| compound | space group | case | method | remark | result |
|---|---|---|---|---|---|
| Ca₂Bi₂Se₅ | P3̄m1, trigonal | mobile holes (h⁺) | r2SCAN with spin–orbit coupling | The undoped crystal's own electrons and holes change the coefficient by 10 μV/K or more up to 10¹⁸ per cm³ at 600 K and up to 10¹⁹ at 900 K, and the second set's often at heavier doping and lower temperature too. Those values, of which some even have their sign reversed, hang on the gap, and on giving electrons and holes the same relaxation time. r2SCAN usually makes a gap too narrow. HSE06 gives these bands a gap of 0.72 eV | Seebeck coefficient at 900 K (doping 1e+18 per cm³) -11 μV/K |
| Zr₂N₂Se | P6₃/mmc, hexagonal | mobile holes (h⁺) | r2SCAN with spin–orbit coupling | The undoped crystal's own electrons and holes change the coefficient by 10 μV/K or more up to 10¹⁸ per cm³ at 600 K and up to 10¹⁹ at 900 K, and the second set's often at heavier doping and lower temperature too. Those values hang on the gap, and on giving electrons and holes the same relaxation time. r2SCAN usually makes a gap too narrow. HSE06 gives these bands a gap of 1.13 eV | Seebeck coefficient at 900 K (doping 1e+18 per cm³) 79 μV/K |
| 6H-zinc sulfide | - | mobile holes (h⁺) | r2SCAN with spin–orbit coupling | - | Seebeck coefficient at 900 K (doping 1e+21 per cm³) 155 μV/K |
| MgPd₂PtO₆ | Cmmm, orthorhombic | conduction electrons | HSE06 with spin–orbit coupling | - | Seebeck coefficient at 900 K (doping 1e+18 per cm³) 168 μV/K; Seebeck coefficient at 900 K (doping 1e+19 per cm³) 136 μV/K; Seebeck coefficient at 900 K (doping 1e+20 per cm³) -172 μV/K; Seebeck coefficient at 900 K (doping 1e+21 per cm³) -214 μV/K |
| Zr₃Al₄C₆ | R3̄m, rhombohedral | conduction electrons | HSE06 with spin–orbit coupling | - | Seebeck coefficient at 900 K (doping 1e+20 per cm³) -1 μV/K |
| 33R-SiC | R3m | electrons | HSE06 with spin–orbit coupling | - | Seebeck coefficient at 900 K (doping 1e+18 per cm³) -655 μV/K; Seebeck coefficient at 900 K (doping 1e+19 per cm³) -457 μV/K; Seebeck coefficient at 900 K (doping 1e+20 per cm³) -263 μV/K; Seebeck coefficient at 900 K (doping 1e+21 per cm³) -95 μV/K |
| CuAuTeSe₃ | P2₁/m, monoclinic | mobile holes (h⁺) | HSE06 with spin–orbit coupling | - | Seebeck coefficient at 900 K (doping 1e+18 per cm³) -23 μV/K |
| Sr₂CuZn₂P₃ | P6₃/mmc, hexagonal | mobile holes (h⁺) | r2SCAN with spin–orbit coupling | The undoped crystal's own electrons and holes change the coefficient by 10 μV/K or more up to 10¹⁹ per cm³ at 600 K and up to 10²⁰ at 900 K, and the second set's often at heavier doping and lower temperature too. Those values hang on the gap, and on giving electrons and holes the same relaxation time. r2SCAN usually makes a gap too narrow. HSE06 gives these bands a gap of 0.81 eV | Seebeck coefficient at 900 K (doping 1e+18 per cm³) 32 μV/K |
| BaNbO₂N | P4mm, tetragonal | mobile holes (h⁺) | HSE06 with spin–orbit coupling | - | Seebeck coefficient at 900 K (doping 1e+18 per cm³) 879 μV/K; Seebeck coefficient at 900 K (doping 1e+19 per cm³) 681 μV/K; Seebeck coefficient at 900 K (doping 1e+20 per cm³) 483 μV/K; Seebeck coefficient at 900 K (doping 1e+21 per cm³) 285 μV/K |
| AsTeSe₃ | P2₁/m, monoclinic | mobile holes (h⁺) | HSE06 with spin–orbit coupling | - | Seebeck coefficient at 900 K (doping 1e+18 per cm³) 6 μV/K; Seebeck coefficient at 900 K (doping 1e+20 per cm³) 5 μV/K |
| cubic ruthenium ditelluride | - | mobile holes (h⁺) | HSE06 with spin–orbit coupling | - | Seebeck coefficient at 900 K (doping 1e+18 per cm³) -169 μV/K; Seebeck coefficient at 900 K (doping 1e+19 per cm³) 424 μV/K; Seebeck coefficient at 900 K (doping 1e+20 per cm³) 407 μV/K; Seebeck coefficient at 900 K (doping 1e+21 per cm³) 217 μV/K |
| Ge₂As₂Se₅ | P3̄m1, trigonal | mobile holes (h⁺) | r2SCAN with spin–orbit coupling | The undoped crystal's own electrons and holes change the coefficient by 10 μV/K or more up to 10¹⁹ per cm³ at 600 K and up to 10¹⁹ at 900 K, and the second set's often at heavier doping and lower temperature too. Those values hang on the gap, and on giving electrons and holes the same relaxation time. r2SCAN usually makes a gap too narrow. HSE06 gives these bands a gap of 0.70 eV | Seebeck coefficient at 900 K (doping 1e+18 per cm³) 20 μV/K |
| Bi₂Se₂S | R3̄m, rhombohedral | conduction electrons | HSE06 with spin–orbit coupling | - | Seebeck coefficient at 900 K (doping 1e+18 per cm³) -68 μV/K |
| Hf₂N₂Se | P6₃/mmc, hexagonal | mobile holes (h⁺) | HSE06 with spin–orbit coupling | - | Seebeck coefficient at 900 K (doping 1e+18 per cm³) 626 μV/K; Seebeck coefficient at 900 K (doping 1e+19 per cm³) 429 μV/K; Seebeck coefficient at 900 K (doping 1e+20 per cm³) 239 μV/K; Seebeck coefficient at 900 K (doping 1e+21 per cm³) 96 μV/K |
| beta-indium monoselenide | - | mobile holes (h⁺) | HSE06 with spin–orbit coupling | - | Seebeck coefficient at 900 K (doping 1e+21 per cm³) 57 μV/K |
| Ba2Sr2Bi2S | I4/mmm | electrons | HSE06 with spin–orbit coupling | - | Seebeck coefficient at 900 K (doping 1e+18 per cm³) -218 μV/K; Seebeck coefficient at 900 K (doping 1e+19 per cm³) -308 μV/K; Seebeck coefficient at 900 K (doping 1e+20 per cm³) -155 μV/K |